{"formula": "Cd (0001)/HfO₂ (101) (tetragonal zirconia type)", "xc": "r²SCAN+rVV10", "remark": "this method failed a lab check: a work of adhesion's change between two substrates", "ideal work of separation [J/m2]": 0.490, "adhesion work (no more than twice the surface energy of the metal) [J/m2]": 0.491}
{"formula": "film of NaCl (110) [Fm-3m] on LaBr₃ (10-11) [P6₃/m], lattice match 2", "xc": "r²SCAN+rVV10", "ideal work of separation [J/m2]": 0.267, "shortest interatomic distance across the interface [Å]": 2.79, "interface dipole Δ [eV]": -1.08}
{"formula": "film of La₂O₃ (0001) [P-3m1] on LaOF (101) [P4/nmm]", "xc": "r²SCAN+rVV10", "ideal work of separation [J/m2]": 1.82, "shortest interatomic distance across the interface [Å]": 2.31, "interface dipole Δ [eV]": -0.724}
{"formula": "Pnma SrNbO3(010) on Pm-3m NbRh3(100)", "xc": "r²SCAN+rVV10", "ideal work of separation [J/m2]": 3.76, "shortest interatomic distance across the interface [Å]": 2.09, "contact potential difference (CPD) [eV]": -3.05}